formula  symmetry  case  theory  remark  result
BaSi2  C2/m  -  MS0  -  electronic density of states near the Fermi level (within about 0.2 eV) 0.320 states/eV per atom; energy relative to the P-3m1 phase 88.65 meV atom⁻¹
HfTi₂Te₆  P-31m, no. 162  (0001) in-plane biaxial strain of -3%  HSE06+D3(BJ)  -  electronic density of states near the Fermi level (within about 0.2 eV) 0.317 states/eV per atom; average in-plane stress (tensile positive) -3.313 GPa
Hf₂MoPt  P4/mmm, no. 123  -  HSE  -  electronic density of states near the Fermi level (within about 0.2 eV) 0.518 states/eV per atom; average Fermi velocity 5.204 10⁵ m/s
YTaGe  P4/nmm, no. 129  lattice parameters set to YZrGe values  HSE  -  electronic density of states near the Fermi level (within about 0.2 eV) 0.814 states/eV per atom
HgSbAs  P3m1, no. 156  -  r²SCAN  -  electronic density of states near the Fermi level (within about 0.2 eV) 0.258 states/eV per atom; average Fermi velocity 8.004 10⁵ m/s
ordered Zr₀.₅Ti₀.₅Te₂  P2/m, no. 10  -2% axial strain in the [001] direction  rVV10  doubtful  electronic density of states near the Fermi level (within about 0.2 eV) 0.382 states/eV per atom
V₂CuS₄  Imm2, no. 44  pressure: 5 GPa  r²SCAN  -  electronic density of states near the Fermi level (within about 0.2 eV) 0.628 states/eV per atom
AuNiO₂  P6₃/mmc, no. 194  lattice parameters set to AuRhO₂ values  r2SCAN-L  -  electronic density of states near the Fermi level (within about 0.2 eV) 0.469 states/eV per atom; spin polarization near the Fermi level 93.14 %; highest spin moment of any atom 1.068 μ_B